DFT results

In2Ga2AlN5 in C2, (100) surface, 11.1 Å film by HSE06 -> CBM depth below vacuum 3.24 eV
B₄P₃As in P3m1, (11-20) face, slab thickness = 4.8 Å by HSE06 -> CBM depth below vacuum 5.33 eV
AlCaSiH in P3m1, (11-20) face, slab thickness = 10.3 Å by PBEsol -> CBM depth below vacuum 3.92 eV
CuMgNaF₆ in P312, (11-20) face, slab thickness = 7.7 Å by PBEsol -> CBM depth below vacuum 7.52 eV
Sn₂Ge₃SeTe₄ in R3m, (11-20) face, slab thickness = 4.3 Å by HSE06 -> CBM depth below vacuum 3.74 eV
SnI₂O₆F₂, two-dimensional crystal by HLE16 -> CBM depth below vacuum 5.64 eV
SnPb₂S₂Te in P-3m1, (10-10) face, slab thickness = 14.8 Å by HSE06 -> CBM depth below vacuum 3.89 eV
AlIn₄N₂As₃ in R3m, (11-20) face, slab thickness = 7.8 Å by r²SCAN+rVV10 -> CBM depth below vacuum 4.55 eV
HfSHBr, Ta replacing Hf (TaHf) in a sheet, 1 of 9 replaced by HSE06 (remark: doubtful) -> CBM depth below vacuum 4.47 eV
Zr₂Hf₃S₈Te₂, two-dimensional crystal by r²SCAN+SOC -> CBM depth below vacuum 5.02 eV
TlSe-type GaInSe₂ in I4/mcm, (100) face, slab thickness = 4.1 Å by PBEsol -> CBM depth below vacuum 5.22 eV
ZnHg₃Se₂Te₂ in R3m, (11-20) face, slab thickness = 11.0 Å by HISS -> CBM depth below vacuum 4.33 eV
InSnCrF6 in P3, sheet, 1 layer by r²SCAN+rVV10 (remark: doubtful) -> CBM depth below vacuum 4.91 eV
GaInNSb in Pmn2₁, (100) face, slab thickness = 7.6 Å by GAM -> CBM depth below vacuum 3.99 eV
B₄PAs₂Sb in Cm, (010) face, slab thickness = 5.1 Å by HISS+SOC -> CBM depth below vacuum 5.79 eV
TaNiO₄ in I4₁md, (110) face, slab thickness = 9.3 Å by SOGGA -> CBM depth below vacuum 6.90 eV
GeBiTe₃ in P-31m, two-dimensional crystal, 3-layer stack by HSE06+D3(BJ) -> CBM depth below vacuum 4.23 eV
magnesium nitride in R-3c, (11-20) face, slab thickness = 10.8 Å by r²SCAN+D3(BJ) -> CBM depth below vacuum 2.06 eV
Zr₂HfS₃Se₃, two-dimensional crystal by mTASK (remark: doubtful) -> CBM depth below vacuum 4.50 eV
SnAg₂Te₃ in Fdd2, (010) face, slab thickness = 13.5 Å by HSE06 -> CBM depth below vacuum 4.55 eV
Al₂NP in Pmc2₁, (110) face, slab thickness = 15.1 Å by LDA -> CBM depth below vacuum 4.09 eV
Eu₂PI in R-3m, (11-20) face, slab thickness = 8.5 Å by HSE06 (remark: doubtful) -> CBM depth below vacuum 2.41 eV
scandium tantalate in P2/m, two-dimensional crystal, 1 ML by TASK -> CBM depth below vacuum 3.58 eV
Sn₃TeSe₈, two-dimensional crystal by LDA -> CBM depth below vacuum 5.32 eV
iron indium selenide in I-42m, (101) face, slab thickness = 15.4 Å by MS-B86bl -> CBM depth below vacuum 4.96 eV
AsP, Ge replacing As (GeAs) in a sheet, Ge doping level: 12.5% by HSE06 -> CBM depth below vacuum 4.64 eV
antimony trisulfide in P2₁/c, two-dimensional crystal, 4-layer stack by optPBE-vdW -> CBM depth below vacuum 4.06 eV
Li2TaO3 in C2/m, (010) surface, 13.2 Å film by LDA -> CBM depth below vacuum 3.23 eV
GaInSe₃ in P2₁/m, two-dimensional crystal, 3-layer stack by GAM (remark: doubtful) -> CBM depth below vacuum 4.18 eV
Re₂SSeTe₂ in P-1, two-dimensional crystal, 1 ML by r²SCAN+D3(BJ) -> CBM depth below vacuum 3.95 eV
AlCdSbSe in R3m, (11-20) face, slab thickness = 6.5 Å by HSE06 -> CBM depth below vacuum 4.07 eV
barium metatantalate in P-31m, (11-20) face, slab thickness = 5.3 Å by r2SCAN -> CBM depth below vacuum 1.70 eV